Relaxed structures from a DFT study of SiH3CH3 adsorbed on Si-terminated TaSi2(10-12) precovered with 3.9 N(CH3)2 per nm²

They can include metastable forms and reference structures, such as a clean host or a free molecule. Learned potentials proposed many of the starting structures, and made any amorphous part.

A slab (C13H42N6Si61Ta27), relaxed in rev-vdW-DF2 with the first 45 atoms held:
149
Lattice="14.3049 0 0 -4.6427 10.6756 0 0 0 27.5" pbc="T T F"
Si 10.787 1.638 6
Si 6.519 2.264 6.038
Si -0.298 5.197 6
Si 9.74 5.822 6.038
Si 2.923 8.755 6
Si -1.344 9.381 6.038
Si 13.721 0.529 6.488
Si 2.636 4.087 6.488
Si 5.857 7.646 6.488
Ta 8.317 0.564 6.88
Si 4.068 1.101 6.86
Ta 11.538 4.123 6.88
Si 7.289 4.66 6.86
Ta 0.454 7.681 6.88
Si 10.509 8.218 6.86
Ta 0.257 3.004 7.31
Ta 3.478 6.563 7.31
Ta 6.698 10.121 7.31
Ta 1.67 0.107 7.74
Ta 4.891 3.665 7.74
Ta 8.112 7.224 7.74
Si 9.069 3.049 7.759
Si -2.015 6.607 7.759
Si 1.205 10.166 7.759
Si 12.182 1.921 8.132
Si 1.098 5.48 8.132
Si 4.319 9.038 8.132
Si 6.761 2.045 8.581
Si 2.493 2.671 8.62
Si 9.981 5.604 8.581
Si 5.714 6.229 8.62
Si -1.103 9.162 8.581
Si 8.935 9.788 8.62
Si 9.695 0.936 9.069
Si -1.389 4.494 9.069
Si 1.831 8.053 9.069
Si 0.042 1.508 9.442
Si 3.263 5.067 9.442
Si 6.483 8.625 9.442
Ta 4.291 0.971 9.461
Ta 7.512 4.53 9.461
Ta 10.733 8.088 9.461
Ta 10.536 3.411 9.891
Ta -0.548 6.97 9.891
Ta 2.672 10.528 9.891
Ta 11.942 0.516 10.288
Si 5.061 3.456 10.299
Ta 0.859 4.075 10.285
Si 8.263 6.997 10.283
Ta 4.082 7.639 10.288
Si -2.811 10.575 10.296
Si 8.173 2.303 10.719
Si 11.405 5.866 10.705
Si 0.321 9.426 10.704
Si 12.772 3.058 11.122
Si 1.68 6.62 11.137
Si 5.922 6.033 11.221
Si 4.914 10.183 11.185
Si 2.69 2.507 11.289
Si 9.111 9.61 11.28
Si 5.705 1.343 11.745
Si 8.88 4.912 11.728
Si -2.193 8.474 11.734
Ta 0.314 1.43 11.976
Ta 3.532 4.988 11.971
Ta 6.745 8.513 11.995
Si 10.353 1.911 12.18
Si -0.722 5.473 12.183
Si 2.484 9.024 12.178
Ta 3.303 0.252 12.34
Ta 9.733 7.355 12.324
Ta 6.532 3.811 12.356
Si 12.152 0.301 12.922
Ta 7.958 0.792 12.893
Si 1.117 3.885 12.918
Ta 11.13 4.414 12.868
Si 4.316 7.468 12.88
Ta 0.042 7.966 12.872
Si 7.33 6.242 13.181
Si 4.136 2.764 13.311
Si -3.805 9.897 13.305
Si 12.915 2.698 13.5
Si 1.879 6.292 13.527
Si 8.759 3.191 13.586
Si -2.354 6.779 13.575
Si 0.868 10.364 13.583
Si 5.104 9.682 13.832
N 9.897 3.965 14.837
N -1.16 7.442 14.839
N 6.704 0.259 14.875
N 3.837 2.963 15.031
N 9.975 9.885 14.989
H 4.804 4.833 15.112
H -0.48 5.43 15.095
H 8.899 5.825 15.079
H 9.684 7.813 15.133
H 2.605 8.88 15.132
H 0.538 1.285 15.224
H 10.78 2.066 15.174
H 6.171 2.288 15.219
H 5.678 7.117 15.173
H -1.891 9.411 15.178
H 2.852 1.132 15.309
N 5.522 9.201 15.485
C 9.365 8.741 15.633
H 8.259 8.785 15.582
C 0.102 0.425 15.747
C 10.493 2.959 15.741
C 4.162 4.191 15.733
C 9.409 5.067 15.685
C -0.663 6.333 15.691
C -1.494 8.562 15.74
C 2.393 9.773 15.735
C 6.475 1.402 15.779
H 13.325 0.634 15.884
C 3.06 2.066 15.853
H 3.244 4.764 15.989
C 5.631 7.851 15.992
H 2.093 2.528 16.138
H 10.002 0.495 16.187
H 11.394 3.38 16.219
H 10.265 5.539 16.199
H 0.278 6.642 16.174
H 7.417 1.622 16.311
H -0.578 8.881 16.265
H 8.697 4.689 16.443
H 1.543 9.553 16.409
H 3.269 10.01 16.351
H 5.7 1.156 16.53
H 9.767 2.678 16.527
H -1.41 6.096 16.473
H -2.239 8.246 16.495
C 5.69 10.186 16.535
H 4.762 7.594 16.633
H 6.542 7.722 16.61
H 4.693 3.968 16.68
H 9.666 8.683 16.699
H 0.56 0.345 16.754
H 3.593 1.819 16.794
H 6.748 10.267 16.859
H 2.507 7.034 17.204
H 5.098 9.922 17.434
H 1.831 5.69 18.151
C 2.258 6.702 18.223
H 1.482 7.372 18.623
H 4.841 5.815 18.771
Si 3.777 6.703 19.329
H 4.337 8.082 19.457
H 3.424 6.213 20.695

A slab (C13H42N6Si61Ta27), relaxed in rev-vdW-DF2 with the first 45 atoms held:
149
Lattice="14.3049 0 0 -4.6427 10.6756 0 0 0 27.5" pbc="T T F"
Si 10.787 1.638 6
Si 6.519 2.264 6.038
Si -0.298 5.197 6
Si 9.74 5.822 6.038
Si 2.923 8.755 6
Si -1.344 9.381 6.038
Si 13.721 0.529 6.488
Si 2.636 4.087 6.488
Si 5.857 7.646 6.488
Ta 8.317 0.564 6.88
Si 4.068 1.101 6.86
Ta 11.538 4.123 6.88
Si 7.289 4.66 6.86
Ta 0.454 7.681 6.88
Si 10.509 8.218 6.86
Ta 0.257 3.004 7.31
Ta 3.478 6.563 7.31
Ta 6.698 10.121 7.31
Ta 1.67 0.107 7.74
Ta 4.891 3.665 7.74
Ta 8.112 7.224 7.74
Si 9.069 3.049 7.759
Si -2.015 6.607 7.759
Si 1.205 10.166 7.759
Si 12.182 1.921 8.132
Si 1.098 5.48 8.132
Si 4.319 9.038 8.132
Si 6.761 2.045 8.581
Si 2.493 2.671 8.62
Si 9.981 5.604 8.581
Si 5.714 6.229 8.62
Si -1.103 9.162 8.581
Si 8.935 9.788 8.62
Si 9.695 0.936 9.069
Si -1.389 4.494 9.069
Si 1.831 8.053 9.069
Si 0.042 1.508 9.442
Si 3.263 5.067 9.442
Si 6.483 8.625 9.442
Ta 4.291 0.971 9.461
Ta 7.512 4.53 9.461
Ta 10.733 8.088 9.461
Ta 10.536 3.411 9.891
Ta -0.548 6.97 9.891
Ta 2.672 10.528 9.891
Ta 11.949 0.528 10.297
Si 5.035 3.439 10.286
Ta 0.862 4.085 10.294
Si 8.273 7.019 10.299
Ta 4.082 7.636 10.287
Si -2.814 10.554 10.297
Si 8.187 2.309 10.701
Si 11.402 5.865 10.718
Si 0.311 9.425 10.721
Si 4.902 10.18 11.129
Si 2.68 2.471 11.23
Si 12.767 3.077 11.188
Si 1.695 6.634 11.189
Si 9.139 9.597 11.209
Si 5.89 6.065 11.295
Si 5.655 1.354 11.719
Si 8.927 4.907 11.73
Si -2.175 8.474 11.734
Ta 0.291 1.409 12.001
Ta 3.517 4.963 11.997
Ta 6.75 8.556 11.967
Si 10.359 1.906 12.193
Si -0.738 5.468 12.204
Si 2.494 9.03 12.198
Ta 6.511 3.804 12.32
Ta 3.291 0.258 12.37
Ta 9.751 7.38 12.354
Si 12.204 0.383 12.913
Ta 7.898 0.866 12.86
Si 1.082 3.907 12.892
Ta 11.167 4.373 12.895
Si 4.306 7.441 12.924
Ta 0.083 7.942 12.884
Si 4.116 2.699 13.166
Si -3.772 9.791 13.162
Si 7.355 6.334 13.269
Si 5.112 9.886 13.514
Si 8.725 3.248 13.557
Si -2.335 6.795 13.578
Si 0.892 10.318 13.595
Si 13.065 2.733 13.841
Si 1.861 6.139 13.835
N 6.675 0.435 14.833
N -1.248 7.576 14.849
N 9.885 3.835 14.865
N 6.953 6.403 14.973
H -2.019 9.561 14.978
H 10.478 1.792 15.102
H 5.691 2.305 15.056
H 6.16 4.464 15.11
H 2.357 3.584 15.234
H 9.348 5.864 15.217
H 7.759 8.332 15.237
H 2.932 9.22 15.187
H -0.069 0.365 15.344
H -0.48 5.652 15.304
N -0.795 2.345 15.51
N 2.288 5.677 15.492
H 1.205 1.576 15.612
C 6.117 5.43 15.638
H 5.059 5.752 15.649
C -1.695 8.743 15.632
C 6.182 1.543 15.672
C 10.192 2.656 15.715
C 7.077 7.626 15.736
C 2.634 10.115 15.746
C 9.607 4.962 15.776
C -0.821 6.554 15.822
C 0.159 1.307 15.868
H 6.093 8.13 15.856
C 2.623 4.352 15.974
H 7.031 2.011 16.199
H 3.702 4.238 16.202
H 2.046 7.641 16.173
H -0.848 9.108 16.24
H 3.53 10.547 16.224
H 9.305 2.384 16.318
H -1.671 4.096 16.262
H -2.53 8.47 16.305
H 5.455 1.171 16.419
H 11.009 2.896 16.402
H 10.513 5.164 16.374
H 0.001 6.948 16.435
H 8.782 4.713 16.47
H -1.661 6.297 16.495
C 2.482 6.693 16.506
H 1.907 9.833 16.532
C -0.949 3.33 16.567
H 6.445 5.276 16.686
H 3.555 6.87 16.732
H 7.47 7.406 16.748
H 11.918 0.576 16.752
H 0.002 3.841 16.807
H 2.07 4.135 16.908
H 0.115 1.118 16.954
H 6.175 9.93 17.204
H 12.995 2.853 17.499
H 1.994 6.399 17.457
C 11.499 0.019 17.604
H 9.163 9.128 17.8
H 10.903 0.716 18.213
Si 8.212 9.915 18.642
H 13.64 0.292 19.357
H 7.631 8.997 19.669

A slab (C13H42N6Si61Ta27), relaxed in rev-vdW-DF2 with the first 45 atoms held:
149
Lattice="14.3049 0 0 -4.6427 10.6756 0 0 0 27.5" pbc="T T F"
Si 10.787 1.638 6
Si 6.519 2.264 6.038
Si -0.298 5.197 6
Si 9.74 5.822 6.038
Si 2.923 8.755 6
Si -1.344 9.381 6.038
Si 13.721 0.529 6.488
Si 2.636 4.087 6.488
Si 5.857 7.646 6.488
Ta 8.317 0.564 6.88
Si 4.068 1.101 6.86
Ta 11.538 4.123 6.88
Si 7.289 4.66 6.86
Ta 0.454 7.681 6.88
Si 10.509 8.218 6.86
Ta 0.257 3.004 7.31
Ta 3.478 6.563 7.31
Ta 6.698 10.121 7.31
Ta 1.67 0.107 7.74
Ta 4.891 3.665 7.74
Ta 8.112 7.224 7.74
Si 9.069 3.049 7.759
Si -2.015 6.607 7.759
Si 1.205 10.166 7.759
Si 12.182 1.921 8.132
Si 1.098 5.48 8.132
Si 4.319 9.038 8.132
Si 6.761 2.045 8.581
Si 2.493 2.671 8.62
Si 9.981 5.604 8.581
Si 5.714 6.229 8.62
Si -1.103 9.162 8.581
Si 8.935 9.788 8.62
Si 9.695 0.936 9.069
Si -1.389 4.494 9.069
Si 1.831 8.053 9.069
Si 0.042 1.508 9.442
Si 3.263 5.067 9.442
Si 6.483 8.625 9.442
Ta 4.291 0.971 9.461
Ta 7.512 4.53 9.461
Ta 10.733 8.088 9.461
Ta 10.536 3.411 9.891
Ta -0.548 6.97 9.891
Ta 2.672 10.528 9.891
Ta 11.953 0.516 10.284
Si 5.048 3.451 10.302
Ta 0.874 4.074 10.294
Ta 4.074 7.619 10.26
Si -2.825 10.553 10.326
Si 8.31 7.039 10.353
Si 8.194 2.31 10.698
Si 11.388 5.878 10.7
Si 0.295 9.438 10.689
Si 1.695 6.623 11.143
Si 4.924 10.199 11.124
Si 12.772 3.079 11.168
Si 5.89 6.016 11.22
Si 2.663 2.444 11.28
Si 9.13 9.533 11.274
Si 5.643 1.378 11.744
Si 8.886 4.949 11.687
Si -2.22 8.463 11.772
Ta 0.251 1.421 12.019
Ta 3.496 4.975 12.007
Ta 6.7 8.498 12.012
Si -0.695 5.424 12.14
Si 2.581 8.944 12.106
Si 10.374 1.885 12.151
Ta 6.561 3.78 12.335
Ta 3.339 0.238 12.423
Ta 9.698 7.356 12.717
Ta 11.126 4.391 12.78
Ta 0.098 7.923 12.837
Si 12.168 0.317 12.882
Ta 7.938 0.868 12.898
Si 1.089 3.924 12.917
Si 4.36 7.348 12.872
Si 4.133 2.791 13.204
Si -3.692 9.904 13.189
Si 7.098 6.271 13.417
Si 1.041 10.216 13.397
Si -2.223 6.692 13.498
Si 4.96 9.719 13.492
Si 8.816 3.34 13.573
Si 12.743 2.615 13.826
Si 1.996 6.377 13.782
H 6.803 0.359 14.368
N 3.582 1.648 14.556
H 1.471 1.945 14.642
N 9.47 7.233 14.793
N -1.141 7.337 14.819
H 8.32 9.016 14.915
H -1.929 9.295 15.029
H -0.482 5.334 15.149
N 6.573 6.115 15.094
H 5.635 1.699 15.161
H 6.798 4.02 15.22
C 2.309 1.694 15.298
H 10.293 5.342 15.265
H 13.985 0.487 15.36
Si 8.938 1.294 15.435
H 6.273 8.181 15.43
H 10.436 1.381 15.493
N 12.952 2.306 15.539
N 2.352 6.293 15.507
C 8.981 8.391 15.534
C 4.643 1.491 15.58
H 2.927 4.29 15.551
H 2.119 0.701 15.741
H 5.179 4.615 15.671
C 6.26 4.84 15.719
C -0.768 6.225 15.724
C 9.768 6.178 15.747
H 1.952 8.343 15.743
C -1.537 8.484 15.656
H 4.864 7.153 15.79
C 5.969 7.208 15.836
H 9.834 9.026 15.85
H 4.633 0.473 16.005
H 11.795 3.982 16.043
C 13.467 1.085 16.12
H 2.352 2.427 16.122
H 8.469 2.563 16.138
C 2.622 5.084 16.245
H 8.833 5.772 16.178
H -0.653 8.854 16.203
C 2.258 7.472 16.344
H 4.472 2.211 16.401
H -1.627 5.975 16.368
H 0.067 6.524 16.363
H 8.432 8.08 16.439
H -2.307 8.187 16.392
H 12.644 0.473 16.547
C 12.311 3.147 16.533
H 4.258 9.672 16.478
H 10.383 6.568 16.584
C 3.818 10.649 16.727
H 1.727 4.731 16.805
H 6.565 4.851 16.784
H 3.228 7.703 16.82
H 2.727 10.523 16.8
H -0.126 1.305 16.94
H 6.268 7.162 16.901
H 3.433 5.233 16.983
H 11.556 2.574 17.105
H 1.529 7.347 17.172
H -1.253 3.551 17.252
H 8.838 0.287 17.713

A slab (C13H42N6Si61Ta27), relaxed in rev-vdW-DF2 with the first 45 atoms held:
149
Lattice="14.3049 0 0 -4.6427 10.6756 0 0 0 27.5" pbc="T T F"
Si 10.787 1.638 6
Si 6.519 2.264 6.038
Si -0.298 5.197 6
Si 9.74 5.822 6.038
Si 2.923 8.755 6
Si -1.344 9.381 6.038
Si 13.721 0.529 6.488
Si 2.636 4.087 6.488
Si 5.857 7.646 6.488
Ta 8.317 0.564 6.88
Si 4.068 1.101 6.86
Ta 11.538 4.123 6.88
Si 7.289 4.66 6.86
Ta 0.454 7.681 6.88
Si 10.509 8.218 6.86
Ta 0.257 3.004 7.31
Ta 3.478 6.563 7.31
Ta 6.698 10.121 7.31
Ta 1.67 0.107 7.74
Ta 4.891 3.665 7.74
Ta 8.112 7.224 7.74
Si 9.069 3.049 7.759
Si -2.015 6.607 7.759
Si 1.205 10.166 7.759
Si 12.182 1.921 8.132
Si 1.098 5.48 8.132
Si 4.319 9.038 8.132
Si 6.761 2.045 8.581
Si 2.493 2.671 8.62
Si 9.981 5.604 8.581
Si 5.714 6.229 8.62
Si -1.103 9.162 8.581
Si 8.935 9.788 8.62
Si 9.695 0.936 9.069
Si -1.389 4.494 9.069
Si 1.831 8.053 9.069
Si 0.042 1.508 9.442
Si 3.263 5.067 9.442
Si 6.483 8.625 9.442
Ta 4.291 0.971 9.461
Ta 7.512 4.53 9.461
Ta 10.733 8.088 9.461
Ta 10.536 3.411 9.891
Ta -0.548 6.97 9.891
Ta 2.672 10.528 9.891
Ta 11.948 0.526 10.293
Si 5.034 3.44 10.286
Ta 0.861 4.085 10.295
Si 8.274 7.019 10.299
Ta 4.081 7.635 10.287
Si -2.815 10.555 10.298
Si 8.186 2.31 10.701
Si 11.402 5.865 10.718
Si 0.31 9.425 10.722
Si 4.901 10.179 11.129
Si 2.68 2.474 11.231
Si 12.769 3.077 11.188
Si 1.694 6.632 11.19
Si 9.141 9.598 11.21
Si 5.892 6.067 11.297
Si 5.655 1.356 11.72
Si 8.928 4.909 11.729
Si -2.174 8.476 11.735
Ta 0.292 1.409 12.001
Ta 3.519 4.965 11.996
Ta 6.751 8.556 11.968
Si 10.355 1.907 12.19
Si -0.738 5.466 12.202
Si 2.493 9.029 12.198
Ta 6.509 3.807 12.322
Ta 3.292 0.26 12.37
Ta 9.752 7.381 12.352
Si 12.191 0.367 12.902
Ta 7.899 0.867 12.859
Si 1.075 3.893 12.898
Ta 11.166 4.369 12.893
Si 4.304 7.435 12.927
Ta 0.084 7.94 12.884
Si 4.115 2.701 13.168
Si -3.766 9.796 13.164
Si 7.36 6.334 13.274
Si 5.095 9.867 13.514
Si 8.722 3.254 13.556
Si -2.333 6.791 13.575
Si 0.891 10.319 13.593
Si 13.002 2.655 13.838
Si 1.846 6.12 13.83
N 6.672 0.439 14.832
N -1.245 7.566 14.85
N 9.886 3.835 14.865
N 6.986 6.427 14.982
H -2.017 9.551 14.981
H 10.452 1.784 15.106
H 5.7 2.316 15.053
H 6.135 4.514 15.139
H 13.913 0.213 15.248
H 9.371 5.869 15.219
H 7.844 8.338 15.203
H 2.923 9.221 15.191
H 2.304 3.568 15.258
H -0.475 5.642 15.305
N -0.921 2.238 15.511
N 2.276 5.667 15.488
C -1.689 8.733 15.633
C 6.183 1.549 15.669
C 10.176 2.654 15.715
C 6.153 5.473 15.678
H 5.108 5.832 15.75
C 7.175 7.649 15.739
C 2.63 10.119 15.746
C 9.623 4.964 15.777
C -0.82 6.543 15.823
H 6.21 8.172 15.908
C -0.244 1.036 15.961
C 2.623 4.345 15.969
H 0.85 1.187 16.079
H 3.711 4.219 16.138
H 7.035 2.011 16.199
H -1.572 4.097 16.227
H 2.034 7.635 16.157
H -0.84 9.099 16.238
H 3.53 10.55 16.217
H 9.282 2.398 16.314
H -2.522 8.459 16.31
H 5.452 1.182 16.415
H 10.996 2.883 16.405
H 10.534 5.155 16.37
H -0.002 6.937 16.44
C -0.958 3.248 16.549
H 8.798 4.723 16.474
H -1.663 6.283 16.491
C 2.48 6.692 16.492
H 1.907 9.843 16.537
H 6.525 5.296 16.708
H 3.554 6.88 16.701
H 7.616 7.423 16.731
H 6.253 10.626 16.697
H 0.051 3.63 16.801
H 13.653 0.718 16.939
H 2.118 4.15 16.935
H 12.914 2.835 17.483
H 2.007 6.403 17.452
Si 6.014 10.271 18.128
H 4.999 9.174 18.179
H 9.093 1.453 18.7
H 7.291 9.753 18.706
H 10.776 1.914 19.041
C 10.052 1.088 19.097
H 9.905 0.835 20.157

A slab (C13H42N6Si61Ta27), relaxed in rev-vdW-DF2 with the first 45 atoms held:
149
Lattice="14.3049 0 0 -4.6427 10.6756 0 0 0 27.5" pbc="T T F"
Si 10.787 1.638 6
Si 6.519 2.264 6.038
Si -0.298 5.197 6
Si 9.74 5.822 6.038
Si 2.923 8.755 6
Si -1.344 9.381 6.038
Si 13.721 0.529 6.488
Si 2.636 4.087 6.488
Si 5.857 7.646 6.488
Ta 8.317 0.564 6.88
Si 4.068 1.101 6.86
Ta 11.538 4.123 6.88
Si 7.289 4.66 6.86
Ta 0.454 7.681 6.88
Si 10.509 8.218 6.86
Ta 0.257 3.004 7.31
Ta 3.478 6.563 7.31
Ta 6.698 10.121 7.31
Ta 1.67 0.107 7.74
Ta 4.891 3.665 7.74
Ta 8.112 7.224 7.74
Si 9.069 3.049 7.759
Si -2.015 6.607 7.759
Si 1.205 10.166 7.759
Si 12.182 1.921 8.132
Si 1.098 5.48 8.132
Si 4.319 9.038 8.132
Si 6.761 2.045 8.581
Si 2.493 2.671 8.62
Si 9.981 5.604 8.581
Si 5.714 6.229 8.62
Si -1.103 9.162 8.581
Si 8.935 9.788 8.62
Si 9.695 0.936 9.069
Si -1.389 4.494 9.069
Si 1.831 8.053 9.069
Si 0.042 1.508 9.442
Si 3.263 5.067 9.442
Si 6.483 8.625 9.442
Ta 4.291 0.971 9.461
Ta 7.512 4.53 9.461
Ta 10.733 8.088 9.461
Ta 10.536 3.411 9.891
Ta -0.548 6.97 9.891
Ta 2.672 10.528 9.891
Ta 11.953 0.515 10.284
Si 5.048 3.451 10.302
Ta 0.874 4.074 10.294
Ta 4.074 7.619 10.26
Si -2.825 10.553 10.326
Si 8.31 7.039 10.353
Si 8.194 2.309 10.698
Si 11.388 5.878 10.7
Si 0.296 9.438 10.689
Si 1.696 6.623 11.143
Si 4.924 10.199 11.125
Si 12.773 3.079 11.168
Si 5.891 6.017 11.22
Si 2.663 2.445 11.28
Si 9.13 9.533 11.274
Si 5.643 1.378 11.743
Si 8.886 4.949 11.685
Si -2.22 8.463 11.772
Ta 0.251 1.421 12.018
Ta 3.496 4.976 12.007
Ta 6.701 8.498 12.012
Si -0.694 5.424 12.14
Si 2.581 8.945 12.106
Si 10.373 1.884 12.151
Ta 6.561 3.78 12.335
Ta 3.339 0.238 12.422
Ta 9.7 7.354 12.716
Ta 11.127 4.39 12.781
Ta 0.098 7.923 12.837
Si 12.168 0.315 12.882
Ta 7.937 0.868 12.899
Si 1.091 3.925 12.918
Si 4.361 7.349 12.871
Si 4.133 2.792 13.204
Si -3.692 9.904 13.189
Si 7.098 6.272 13.418
Si 1.04 10.218 13.397
Si -2.222 6.691 13.498
Si 4.96 9.72 13.493
Si 8.815 3.341 13.572
Si 12.744 2.611 13.827
Si 1.997 6.38 13.782
H 6.8 0.358 14.368
N 3.583 1.651 14.556
H 1.471 1.941 14.638
N 9.475 7.224 14.793
N -1.141 7.337 14.819
H 8.321 9.004 14.918
H -1.938 9.291 15.031
H -0.477 5.335 15.148
N 6.57 6.117 15.094
H 5.636 1.701 15.162
H 6.786 4.021 15.22
H 13.983 0.471 15.347
C 2.309 1.697 15.297
H 10.307 5.336 15.262
Si 8.939 1.306 15.435
H 6.273 8.184 15.43
H 10.437 1.391 15.493
N 12.96 2.295 15.537
N 2.355 6.307 15.507
C 8.982 8.378 15.536
C 4.643 1.498 15.582
H 2.909 4.299 15.572
H 2.122 0.706 15.746
H 5.166 4.622 15.662
C 6.248 4.843 15.717
C -0.764 6.225 15.724
C 9.774 6.167 15.744
H 1.991 8.366 15.716
C -1.54 8.482 15.657
H 4.859 7.158 15.781
C 5.965 7.211 15.833
H 9.833 9.014 15.856
H 4.63 0.481 16.012
C 13.471 1.07 16.112
H 2.349 2.435 16.117
H 8.472 2.577 16.135
H 11.817 3.977 16.053
H 8.839 5.753 16.168
H -0.656 8.857 16.201
C 2.614 5.104 16.258
C 2.268 7.496 16.332
H 4.474 2.222 16.4
H -1.621 5.973 16.369
H 0.071 6.526 16.362
H 8.432 8.063 16.439
H -2.306 8.181 16.395
H 12.648 0.46 16.54
C 12.332 3.138 16.538
H 4.255 9.688 16.486
H 10.383 6.558 16.586
C 3.818 10.666 16.733
H 1.718 4.766 16.824
H 6.547 4.851 16.784
H 3.234 7.713 16.823
H 2.727 10.543 16.809
H -0.117 1.283 16.93
H 6.257 7.164 16.901
H 3.43 5.254 16.991
H 11.578 2.567 17.114
H 1.522 7.396 17.147
H -1.225 3.535 17.252
H 8.842 0.307 17.717
